Simulation summary

a free-standing (001) film of 6 cation layers cut from non-polar orthorhombic (Pbcn) ZrO2 (indexed on a 5.0 × 5.6 × 5.2 Å cell, bare) was studied in HSE06 on r2SCAN+rVV10 geometries (remark: not checked against measurements; the Pbcn crystal isn't quite a minimum; the film left that phase as it relaxed, and what it became depends on the search), where its surface excess energy per unit area relative to the parent crystal, averaged over both sides equals 1.506 J/m^2, its energy with respect to the bulk monoclinic (P21/c) phase equals 554.4 meV per cation and its abs(E_vac(top face) − E_vac(bottom face)) equals 0.00 eV.
Within HSE06 on r2SCAN+rVV10 geometries, a freestanding (111)-oriented Hf0.5Zr0.5O2 thin film 3 cation layers thick, cut from the ferroelectric orthorhombic Pca2_1 phase (c-axis polarization, alternating hafnium and zirconium planes, H2O uptake of 4 per 45 Å² per side) (remark: not checked against measurements; includes the effect of the field from its faces' net charge) is found to have a slab energy in excess of the bulk crystal and free H2O at 0 K, divided by the total area of both surfaces of -0.161 J/m^2 and a formation energy relative to monoclinic P21/c bulk and gas-phase H2O at 0 K of -9.3 meV per cation.
Within r2SCAN+rVV10, a slab model of the cubic HfO2 (111) surface (Fm-3m, free-standing, 5 cation layers) (surface loading of 4 H2O for every 44 Å² of each face) (remark: not checked against measurements; the film left that phase as it relaxed, and what it became depends on the search) is found to have a slab energy in excess of the bulk crystal and free H2O at 0 K, divided by the total area of both surfaces of -0.507 J/m^2 and a formation energy relative to monoclinic P21/c bulk and gas-phase H2O at 0 K of 64.0 meV per cation.